| formula | space group | theory | spin-orbit-induced spin splitting in the valence band [meV] | valence-band linear Rashba/Dresselhaus spin-splitting coefficient [eV Å] | CB spin splitting [meV] | spin-splitting parameter α of the conduction band [eV Å] |
|---|---|---|---|---|---|---|
| Hg2Cs2GeBr4 | I4/mmm | r2SCAN+SOC | 0.00 | 0.00 | 0.00 | 0.00 |